Compound & Symmetry & Method & Result \\
\hline
La4SnSbSe2 & P2/m, monoclinic & r2SCAN+rVV10 & V_zz at the Sn nucleus 0.78 ×10²¹ V/m²; (V_xx − V_yy)/V_zz at the Sn site 0.43; V_zz at the Sb nucleus 2.49 ×10²¹ V/m²; (V_xx − V_yy)/V_zz at the Sb site 0.52; absolute value of the nuclear quadrupole coupling constant of antimony 32.6 MHz; highest NQR transition frequency for Sb 9.34 MHz \\
MoSBr & F-43m, cubic & DFT-r2SCAN & V_zz at the Mo nucleus 1.76 ×10²¹ V/m²; (V_xx − V_yy)/V_zz at the Mo site 0.00; absolute value of the nuclear quadrupole coupling constant of molybdenum 0.934 MHz; highest NQR transition frequency for Mo 0.280 MHz; V_zz at the S nucleus -4.13 ×10²¹ V/m²; (V_xx − V_yy)/V_zz at the S site 0.00 \\